{"compound": "SrNiSi2", "space_group": "R-3m, no. 166", "method": "HISS", "remark": "without LO-TO splitting", "highest optical phonon frequency at Γ [cm⁻¹]": 347}
{"compound": "Ca10CuAg", "space_group": "I4/mmm", "system": "+1.2% biaxial strain in the (110) plane", "method": "PET-OMat-S (machine-learned potential)", "remark": "without LO-TO splitting", "highest optical phonon frequency at Γ [cm⁻¹]": 173}
{"compound": "CH3Cl", "space_group": "Cmc2_1, no. 36", "method": "PBEsol+D3(BJ)", "remark": "without LO-TO splitting", "highest optical phonon frequency at Γ [cm⁻¹]": 3087}
{"compound": "Si4C3Ge", "space_group": "I-42m, no. 121", "system": "uniaxial strain ε = +0.5% along [110]", "method": "DFT-PBEsol", "remark": "without LO-TO splitting", "highest optical phonon frequency at Γ [cm⁻¹]": 734}